Simulation summary

Calculations on a loss peak (mostly the antisymmetric C-H stretch of CH3 bonded to N; the higher in wavenumber of 2 such) in the infrared difference spectrum (after less before, reacting groups only, field normal to the surface, 20 cm-1 line width) of the step O-Hf(C5H5)(NMe2)(OH)* + H2O → O-Hf(C5H5)(OH)2* + HNMe2 (earlier: HfCp(NMe2)3 binds at O-H and loses NMe2 as HNMe2, then H2O replaces the grafted group's NMe2 with OH, releasing HNMe2) on α-cristobalite SiO2(101) with 4.9 single silanols per nm² (1.6 nm² cell) with r2SCAN+rVV10 (remark: such values missed their lab check in r2SCAN+rVV10; the product may have lower forms) yield a harmonic vibrational wavenumber ν̃ of 3084 1/cm.